First-principles data

According to B2GP-PLYP-D3(BJ)//ωB97X-D3(BJ), the gas-phase dissociative electron attachment e⁻ + Ga(CH2Ph)Cl2 → GaCl2 + CH2Ph⁻ (remark: not checked against measurements) has a thermochemical reaction threshold ΔE(0 K) of 1.87 eV.